We ran HSE06 on r2SCAN geometries on an In atom (bonded to 5 O; 3.66 Å from the defect) at an O vacancy (charge +2; the missing O was bonded to 3 In; nearest metals In at 2.0 Å, In at 2.5 Å, In at 3.4 Å, In at 3.5 Å and In at 3.7 Å) in amorphous indium-zinc oxide (2:1 In:Zn) (remark: such values missed their lab check, which had only other elements; a learned potential made the glass) and found that its ¹¹⁵In C_Q is -234 MHz.
When the reaction AlH2(EtCp)* → AlH(EtCp)* + H* on Al-terminated Ni2Al3(10-11) is calculated with rev-vdW-DF2, the TS Al···H distance (bond cleavage) is 2.56 Å, the imaginary frequency of the transition state (magnitude, rigid slab) is 33 cm⁻¹, the q$_{ads}$(TS), net Bader charge is -1.31 e and the E$_{ZPE}$(TS) − E$_{ZPE}$(IS) is 0.03 eV.
When a single Bi adatom at an A step (with a square microfacet) of Os(0001) is calculated with PBEsol, the E(step foot) − E(terrace) is -1.196 eV.
We ran harmonic transition-state theory on rev-vdW-DF2 on the reaction Co(acac)2* → Co(acac)* + acac* on Si-terminated CoSi2(111) precovered with 6.1 Co per nm² (1.49 nm² cell, acac: acetylacetonate) (remark: this method missed its lab check on clean surfaces' barriers; the barrier may be too high, as the path starts above the reactants' lowest state; may be too fast, as any rise to the separated fragments isn't counted) and found that its log₁₀ of the forward rate constant k$_{f}$ (s⁻¹) at 200 °C is 5.2, its log₁₀ of the forward rate constant k$_{f}$ (s⁻¹) at 300 °C is 6.8, its log₁₀ of the forward rate constant k$_{f}$ (s⁻¹) at 400 °C is 7.9 and its log10 of the probability of reaction per surface impingement from the gas at 300 °C is 0.0.
When gaseous GaMe(OAc) (name: (acetato)(methyl)gallium) is calculated with binary-encounter-Bethe (BEB) theory on G0W0 levels//ωB97X-D3(BJ) (remark: not checked against measurements), the total ionisation cross section σ$_{ion}$ for 50 eV electrons is 13.0 Å², the total ionisation cross section σ$_{ion}$ for 70 eV electrons is 14.1 Å², the total ionisation cross section σ$_{ion}$ for 100 eV electrons is 14.0 Å², the total ionisation cross section σ$_{ion}$ for 200 eV electrons is 11.7 Å², the total ionisation cross section σ$_{ion}$ for 500 eV electrons is 7.26 Å² and the total ionisation cross section σ$_{ion}$ for 1000 eV electrons is 4.55 Å².
When Sb incorporated on the Y sublattice in cubic yttria (charge +1, spin 1/2, on the Y site with 6 O at a mean 2.28 Å, about C3 symmetry, nucleus: Y with 6 O at 2.23 to 2.40 Å, 3.52 Å from the atom with the most spin, mean of 3 alike) is calculated with r2SCAN on HSE06 geometries (remark: this charge is never the stable one), the atomic spin population (Voronoi partitioning) is 0.006 electrons.
We ran LC-ωPBE-D3(BJ)/SMD//B3LYP-D4 on H$_{3}$O⁺-promoted acid hydrolysis of the Si-Br bond of the halogen-etched Si model cluster Si(SiH$_{3}$)$_{3}$-Br in water (microsolvated by 2 extra waters, 1 mol/L etchant, associative route) (remark: this method missed its lab check; probably too high, as the hydronium must stay beside the bond) and found that its Gibbs free energy of the reactant complex relative to the separated reactants at 25 °C is 33.8 kJ mol⁻¹, its ΔG of the adduct intermediate with respect to the separate reactants at 25 °C is 59.6 kJ mol⁻¹ and its ΔG$_{PC}$ relative to isolated reactants (T = 25 °C) is 73.1 kJ mol⁻¹.
We ran transition-state theory with Eckart tunneling on PBE0-D3(BJ)//ωB97X-D3(BJ) on the gas-phase ligand exchange PtHCl(CO)2 + SiH4 → PtH2(CO)2 + SiH3Cl (remark: not checked against measurements) and found that its decadic logarithm of the reaction rate constant in cm³ per molecule per second at 100 °C in the high-pressure limit is -23.2, its decadic logarithm of the reaction rate constant in cm³ per molecule per second at 200 °C in the high-pressure limit is -21.0, its decadic logarithm of the reaction rate constant in cm³ per molecule per second at 300 °C in the high-pressure limit is -19.6 and its decadic logarithm of the reaction rate constant in cm³ per molecule per second at 400 °C in the high-pressure limit is -18.6.
We ran r2SCAN molecular dynamics on the recoil ejection of HfCl4 from the surface of reconstructed clean monoclinic HfO$_{2}$(001) in which each replaced O then gave way to 2 Cl, at 5.7 per nm² (collective outward surface-normal recoil of 3.703 eV on HfCl$_{4}$ with its co-shared ligands, 1 Hf-O and 2 Cl-Hf substrate bonds, Hf 1.98 Å below the highest atom, 1.06 nm² cell, 0 K, one trajectory) (remark: may be off, as the trajectory didn't conserve energy well) and found that its restoring force on the HfCl$_{4}$ group at t = 38.04 fs is 2.76 eV/Å, its restoring force on the HfCl$_{4}$ group at t = 83.04 fs is 2.09 eV/Å, its restoring force on the HfCl$_{4}$ group at t = 152.04 fs is 0.41 eV/Å, its restoring force on the HfCl$_{4}$ group at t = 233.04 fs is 0.15 eV/Å, its restoring force on the HfCl$_{4}$ group at t = 320.03 fs is 0.04 eV/Å and its restoring force on the HfCl$_{4}$ group at t = 407.03 fs is 0.03 eV/Å.
We ran r2SCAN molecular dynamics on one impact of a neutral 25 eV Kr atom on amorphous SiO$_{2}$ with 4.1 Si-CH$_{3}$ per nm² (normal incidence, trajectory passing 0.98 Å from a H atom 1.2 Å above the top and 1.54 Å from a H atom 1.4 Å above the top, slab at 0 K, depth measured down from the host's highest atom, negative above it) (remark: one trajectory, not a mean; a learned potential made the glass) and found that its projectile d$_{NN}$ (t = 1.3 fs) is 3.08 Å, its projectile d$_{NN}$ (t = 10.3 fs) is 2.46 Å, its projectile d$_{NN}$ (t = 19.3 fs) is 2.07 Å, its projectile d$_{NN}$ (t = 28.3 fs) is 2.07 Å, its projectile d$_{NN}$ (t = 35.8 fs) is 1.98 Å and its projectile d$_{NN}$ (t = 38.8 fs) is 1.92 Å.
When Ge on Si's site next to Pt on Si's site in diamond cubic Si (Fd-3m) (net spin 0 μB at charge +2 and 1 μB at charge +1) is calculated with HSE06 (remark: the pair isn't bound at some charges), the ε(2+/+) − E$_{v}$ is 0.08 eV and the E$_{c}$ − ε(2+/+) is 1.06 eV.
When an extra O atom in amorphous Cu50Ta50 (in one cell, at the most stable site, with nearby atoms Ta 2.12, Ta 2.15, Ta 2.17, Ta 2.24, Ta 2.25, Ta 2.31 Å away) is calculated with r2SCAN (remark: a learned potential made the glass), the QTAIM charge on O is -1.39 e, the approximate partial atomic volume of oxygen is 4.1 Å^3 and the maximum host-atom displacement (Ta atom) is 0.23 Å.
We ran LAK on r2SCAN geometries on an O atom (bonded to 2 Ga and 1 Zn; 3.65 Å from the defect) at interstitial H (charge +1; as a hydroxyl; nearest metals Zn at 2.3 Å, Ga at 2.6 Å, In at 2.6 Å, In at 2.7 Å and Ga at 2.9 Å) in a-In–Ga–Zn–O with cation ratio In:Ga:Zn = 2:3:1 (remark: such values missed their lab check; a learned potential made the glass; the sign means little, as η is near 1) and found that its ¹⁷O C_Q is 4.15 MHz.
When Zr on Al's site next to Zr on Al's site in wurtzite AlN (P63mc) (charge +1, spin 1/2, about Cs symmetry, nucleus: Zr with 4 N at 2.04 to 2.09 Å, part of the defect and with the most spin, mean of 2 alike) is calculated with HSE06 (remark: hardly checked against measurements for such a metal; much of the isotropic part may be the PAW potential's error; the isotropic part is numerically unsure by about 3 MHz; the orbital term is left out, and may be large; the isotropic part lacks core polarization), the zirconium-91 principal hyperfine coupling (smallest in magnitude) is 6.27 MHz, the intermediate-magnitude principal value of the ⁹¹Zr hyperfine tensor is 22.5 MHz and the ⁹¹Zr hyperfine interaction tensor eigenvalue of greatest magnitude is -62.3 MHz.
We ran r2SCAN-D4//ωB97X-D3(BJ) on the reactant complex of the gas-phase abstraction Hf(N(CH$_{3}$)$_{2}$)4 + OH → Hf(CH$_{3}$NCH$_{2}$)(N(CH$_{3}$)$_{2}$)3 + H$_{2}$O (S = 1/2) (remark: not checked against measurements) and found that its relative enthalpy at 298 K (vs. separated reactants) is -261.4 kJ mol⁻¹.
When a Si dangling bond with three Si back-bonds in the near-interface region of Si(001) covered by HfO$_{2}$ (0.6 Å into the Si from interface 1, the upper (001) face of Si against HfO2, total charge 0, reaction: Si-F + H2O → Si-OH + HF) is calculated with HISS (remark: one path at one site in one model; the bonds that change differ from those named; an end point may not be fully relaxed; not checked against measurements), the initial state (IS) energy with the noninteracting neutral passivated defect and H$_{2}$O gas molecule as the reference is -0.07 eV.
We ran LAK ΔSCF on r2SCAN geometries on a Hf atom (bonded to 6 O at 2.02 to 2.34 Å and 1 C at 2.23 Å; bonded to the added C; 3.1 Å into the monoclinic HfO2(010) from the electrode's outer plane) at C on O's site (1.5 Å outside the electrode's outer plane) in a stack of monoclinic HfO2(010) between W(110) electrodes with 5.6 more O per nm² (remark: atoms' shifts narrowly missed their lab check; one small model of the interface; the shift's zero is unsure by a few tenths of an eV; the frozen core made Hf's shifts 21% too large in test molecules) and found that its BE(Hf 4f) − mean BE(Hf 4f in defect-free monoclinic HfO$_{2}$(010), 3–5.5 Å from the metal) is -0.41 eV.
We ran ωB97M-V//ωB97X-D3(BJ) on the association complex formed by SiH(OCH$_{3}$)$_{3}$ and AlH$_{3}$ in the gas phase before they exchange ligands to yield SiH$_{2}$(OCH$_{3}$)$_{2}$ and AlH$_{2}$(CH$_{3}$O) (total electron spin 0) (remark: not checked against measurements) and found that its relative enthalpy at 298 K (vs. separated reactants) is -94.2 kJ mol⁻¹.
When gaseous SiH(NHtBu) (name: (tert-butylamido)hydridosilicon) is calculated with binary-encounter-Bethe (BEB) theory on G0W0 levels//ωB97X-D3(BJ) (remark: not checked against measurements), the total ionisation cross section σ$_{ion}$ for 10 eV electrons is 0.436 Å², the total ionisation cross section σ$_{ion}$ for 12 eV electrons is 1.26 Å², the total ionisation cross section σ$_{ion}$ for 15 eV electrons is 3.22 Å², the total ionisation cross section σ$_{ion}$ for 20 eV electrons is 7.40 Å², the total ionisation cross section σ$_{ion}$ for 30 eV electrons is 13.2 Å² and the total ionisation cross section σ$_{ion}$ for 50 eV electrons is 17.5 Å².
We ran rev-vdW-DF2 on the band of the symmetric Mo-C stretch of C bonded to Co, three Mo and O (mixed with the skeletal bend at C bonded to Co, three Mo and O; one mode per cell) at the reacting site after the step CoCp(CO)2 → Co(C5H5)(CO)* + CO* on bare Mo(110) (1.1 nm² cell) (remark: such values missed their lab check in r2SCAN+rVV10; the product may have lower forms) and found that its harmonic vibrational wavenumber ν̃ is 588 cm⁻¹.
When the aqueous cleavage of the Ge-O bond of GeH3-OH by acid hydrolysis with H3O⁺ (3 further explicit waters, etchant at 1 mol/L, associative path) is calculated with B3LYP-D4/C-PCM (remark: this method missed its lab check), the ΔG(lower → upper point) at T = 25 °C using the barrier-determining pair from ωB97M-V is 30.8 kJ mol⁻¹.
When a C atom (bonded to 2 H, N and C; one of 2 alike) of intact adsorbed SiMe3(NEt2) on bare W(110) slab (θ = 0.88 nm⁻²) is calculated with RPBE ΔSCF on r2SCAN+rVV10 geometries (remark: its lab check passed, but had no case like this), the C 1s BE (vs. E$_{F}$, one-point calibration to experiment) is 285.85 eV.
We ran DD-r2SCAN on an oxygen divacancy in ordered Hf$_{0.5}$Zr$_{0.5}$O$_{2}$ (Pc) (O sites coordinated by 2 Hf + 1 Zr (mean bond 2.11 Å) and by 2 Hf + 2 Zr (mean bond 2.19 Å), magnetic moment 0 μB for q = +2 and 1 μB for q = +1) and found that its ΔQ in the one-dimensional configuration coordinate diagram (+2/+1) is 3.72 amu^½ Å and its largest atomic displacement between the +2 and +1 charge states is 0.34 Å.
We ran r2SCAN on a Zn atom (bonded to 4 O; 3.77 Å from the defect) at an O vacancy holding one H (charge +1; as H on metal; the missing O was bonded to 1 Ga and 2 Zn; nearest metals Zn at 1.8 Å, Ga at 1.8 Å, Ga at 2.8 Å, Zn at 2.9 Å and Zn at 3.4 Å) in a-In–Ga–Zn–O with cation ratio In:Ga:Zn = 1:3:6 (remark: not checked against measurements; a learned potential made the glass; without the cell's charged background, about 0.2 eV higher per unit of positive charge; with the core hole its sign may differ) and found that its initial-state zinc 1s core-electron binding energy minus its mean value in the film without defects is 0.01 eV and its Zn 1s BE shift (initial state only, same atom, defective minus pristine) is 0.05 eV.
We ran CCSD(T) with measured sublimation enthalpies on the net reaction RhF$_{6}$(gas) + 3 HCOOH(gas) → Rh(solid) + 3 CO$_{2}$(gas) + 6 HF(gas) and found that its enthalpy of reaction at 298 K is -11.13 eV.
We ran r2SCAN with half a core hole on an O atom (neighbours Zn at 2.19 Å (which has 6 O), In at 2.19 Å (6 O), In at 2.22 Å (6 O), In at 2.27 Å (6 O)) in a-In–Ga–Zn–O with cation ratio In:Ga:Zn = 5:1:6 (non-defective cell, melt-quench realization 7, spectrum broadened by 1 eV, photon energies calibrated using the experimental ZnO peak) (remark: such values missed their lab check; a learned potential made the glass) and found that its O K-edge absorption onset at a cross section of 0.25 Mb is 531.26 eV, its center of gravity of the O K-edge absorption from 528 to 548 eV is 538.15 eV, its photon energy of the 1st of 2 absorption maxima at the oxygen K edge is 533.2 eV and its hν at the 2nd of 2 O K-edge absorption maxima is 538.5 eV.
We ran ωB97X-D3(BJ) on the TS of the ligand exchange WCl$_{5}$(g) + GeH$_{4}$(g) → WHCl$_{4}$(g) + GeH$_{3}$Cl(g) (reaction path with 2S+1 = 2) and found that its magnitude of the imaginary vibrational frequency is 198 cm⁻¹, its length of the additional W-Ge bond between the two reactants is 3.20 Å, its MBO of the extra W–Ge bond between the two reactants is 0.16, its q$_{Hirshfeld}$ (first reactant fragment) is -0.14 e and its α minus β electron population on the first reactant's atoms is 1.00.
We ran HSE06 on r2SCAN geometries on a Ga atom (bonded to 4 O; 3.32 Å from the defect) at an O vacancy with one H 2.3 Å away (charge -1; as H on metal; the missing O was bonded to 3 Ga; the metals nearest to the vacant site are Ga at 1.0 Å, Ga at 1.7 Å, Ga at 3.0 Å, Ga at 3.5 Å and Ga at 3.6 Å) in amorphous Ga$_{2}$O$_{3}$ (a-Ga$_{2}$O$_{3}$) (remark: such values missed their lab check; a learned potential made the glass; metals trap two of the electrons; includes a lasting rearrangement of the glass) and found that its ⁷¹Ga NMR quadrupolar coupling parameter C_Q is 11.7 MHz.
We ran LAK on r2SCAN geometries on a Ga atom (bonded to 5 O; 3.34 Å from the defect) at interstitial H (charge -1; as a hydroxyl; nearest metals Ga at 2.3 Å, Ga at 2.5 Å, In at 2.6 Å, Ga at 2.6 Å and In at 2.9 Å) in amorphous indium-gallium oxide (1:1 In:Ga) (remark: such values missed their lab check; a learned potential made the glass; metals trap two of the electrons, and in HSE06 such forms are almost never as stable as charge +1; includes a lasting rearrangement of the glass) and found that its ⁷¹Ga NMR quadrupolar coupling parameter C_Q is -24.8 MHz.
We ran HSE06 on r2SCAN+rVV10 geometries on wurtzite Al$_{0.75}$Sc$_{0.25}$N:Zr with 6.25% cation-site substitution and 2.08% of cation sites vacant for charge compensation (ε = +1% (biaxial), (0001) film, Al$_{32}$Sc$_{12}$Zr$_{3}$N$_{48}$ SQS supercell, collective wurtzite-to-wurtzite inversion via the layered-hexagonal geometry) (remark: not checked against measurements) and found that its ferroelectric switching barrier is 147.8 meV per formula unit.
We ran harmonic transition-state theory on RPBE//rev-vdW-DF2 on the surface reaction Si$_{3}$H$_{8}$* → SiH$_{3}$SiHSiH$_{3}$* + H* on silicon-terminated NbSi$_{2}$(10$\bar{1}$2) precovered with 7.8 CH$_{3}$O/nm² (1.53 nm² surface supercell) (remark: the surface itself rearranges; the barrier may be too low, as DFT didn't follow the whole path) and found that its log₁₀ of the reaction probability per gas-surface collision at 300 °C, without blocking by the layer is -28.3.
We ran HSE06 on r2SCAN geometries on an O atom (bonded to 2 Ga and 1 Zn; 3.18 Å from the defect) at an O vacancy holding two H (charge +2; as one H on metal and a hydroxyl; the missing O was bonded to 2 Ga and 1 Zn; nearest metals Ga at 1.8 Å, Zn at 2.2 Å, Ga at 2.9 Å, Zn at 3.1 Å and Ga at 3.2 Å) in amorphous gallium-zinc oxide (1:1 Ga:Zn) (remark: such values missed their lab check; a learned potential made the glass) and found that its ¹⁷O C_Q is 5.70 MHz.